First-principles data

Formula	Space group	Theory	Largest ω_LO among the polar modes [cm^-1]
lutetium scandium oxide	P63/mmc	r²SCAN	698
perovskite strontium hafnium sulfide	-	r²SCAN	385
Co(PF6)2	P-1	r2SCAN+U+rVV10 and HSE06	982
K2Cd(N3)4	C2/m	r²SCAN	2258
vistepite (Mn4SnH2Si4B2O18)	-	r2SCAN+U and HSE06	3515
lithium metaborate	I-42d	r²SCAN	1211
beta-iron tetraphosphide	C2/c	r²SCAN	534
InZr3F15	R-3c	r²SCAN	632
β-NaFeO2-type cadmium germanium nitride	-	r²SCAN	827
SrCu3Sn4O12	Im-3	r2SCAN and HSE06	712
Sr3Mo2N6	Imm2	r²SCAN	921
SrAl2Te2Se2	Cccm	r2SCAN and r2SCAN+rVV10	384
CaTi2O4	Cmcm	PBEsol+U	745
Sr3ScP3	Pnma	r2SCAN and r2SCAN+rVV10	365
paraelectric tin hexathiohypodiphosphate	-	r²SCAN	593
cubic perovskite caesium calcium fluoride	-	r²SCAN	454